orthorhombic Zr2Mo2CN3 (Cmmm), on the lattice of Zr2Nb2CN3 by DFT (r2SCAN) -> density of states N(E) averaged over approximately E_F ± 0.2 eV 0.529 states/eV per atom
hcp Al, +1.6% uniaxial strain along [0001] by vdW-DF2 (remark: doubtful) -> strain energy per atom 0.807 meV atom⁻¹